* rhombohedral Ni3Ir2 (R-3m): DFT (r2SCAN) cell volume per atom 12.4 Å³/atom
* Y2SeS (R3m): DFT (r2SCAN) cell volume per atom 22.7 Å³/atom
* tetragonal CuGa2AsS2 (I-4m2): DFT (r2SCAN) cell volume per atom 20.0 Å³/atom
* MgCu2-type SrPt2, compare: elements: DFT (LDA) V0 (LDA) 18.93 Å³/atom, energy of formation ΔEf (DFT-LDA) -0.894 eV per atom
* orthorhombic Ca5Al2 (Ibam): DFT (r2SCAN) bulk modulus B 29 GPa
* TaGaAl2 (I4/mmm), (110) surface: DFT (r2SCAN) E_surf 1.85 J/m2
* orthorhombic Ba2AlSbS5 (Pnma), (010) slab: r²SCAN+rVV10 E_surf 0.52 J/m2
* rhombohedral LiInSe2 (R-3m): hybrid DFT (HSE06) cell volume per atom 21.5 Å³/atom
* LaTh3N4 (Cmmm): r²SCAN+rVV10 formation enthalpy -1.78 eV per atom
* cubic AgBC4N4 (P-43m): the RPA on the bulk modulus (on r²SCAN's orbitals) bulk modulus in the random-phase approximation 31.8 GPa
* monoclinic In2V2O7 (C2/m): r²SCAN+U theoretical band-gap energy 0.56 eV
* hexagonal HfMn2 (P63/mmc): DFT (r2SCAN) exothermicity of the N2 uptake reaction 6.52 eV per molecule, N2 mass uptake (step 1) 4.9 %
* inverse spinel NiFe2O4 (Imma): the spin-polarised Bethe-Salpeter equation (on G0W0's levels from HSE06) lowest crystal-field (d-d) exciton energy calculated with the BSE 1.37 eV
* monoclinic Ni2Ge3O8 (C2/m): LDA+U, by the generalised Bloch theorem energy lowering from the most stable collinear to a spiral spin structure, calculated with generalised Bloch boundary conditions 0.3 meV per magnetic atom, spin-spiral wavelength λ (generalised Bloch theorem) 16 angstrom
* Co3C (Pnma), (031) surface: DFT (r2SCAN) E_vac − EF 5.06 eV
* tetragonal MgBeSi2P4 (I-4): AFQMC on cohesion (with the RPA's size correction) AFQMC atomization energy per atom 4.03 eV per atom, fraction of the cohesive energy due to electron correlation 41 %